Calculated properties

Ti$_2$WPt$_3$ in P3m1 by DFT-PBEsol => total magnetic moment per atom 0.10 μB/atom